Calculated properties

MgGaAlON2 [Cmc21] / a search for surface states (r2SCAN) / calculated part of the energy gap E_g taken up by surface states 0.26 eV / calculated in-gap extent of occupied surface states above the bulk VBM 0.00 eV / calculated intrusion of empty surface bands into the bulk gap 0.26 eV
Ac3BiS3 [Cc, no. 9], without spin polarization / r2SCAN+rVV10 / theoretical density 7.98 g cm⁻³ / E_coh per atom 5.45 eV/atom
TaNi4PtTe2 [I4/mmm] / r2SCAN meta-GGA / magnetization M 0.00 Bohr magnetons per atom
Ba5Bi2O2 [P4/mmm, no. 123] / r2SCAN+rVV10 / magnetization M 0.00 Bohr magnetons per atom